Simulation summary

| formula | space group | case | theory | result |
|---|---|---|---|---|
| tetragonal GaZnRh₄Sc₂ | P4/mmm | neutral Zn antisite on the Rh site, 32-atom cell, from the pure elements | PET-MAD-S 1.6 (machine-learned potential) | ΔEf 1.25 eV |
| V3Mo2Rh | P4/mmm | (101) surface, 11.5 Å film | HISS | electronic density of states near the Fermi level (within about 0.2 eV) 0.562 states/eV per atom |
| Pb3SnSe4 | - | (110) film, about 12 Å thick ({100} on the underlying cubic axes), with Zn for the outermost Sn | r2SCAN meta-GGA | calculated E_gap 0.83 eV |
| hexagonal ZrHf₃N₄ | P6₃/mmc | - | OFR2 | electronic density of states near the Fermi level (within about 0.4 eV) 0.252 states/eV per atom |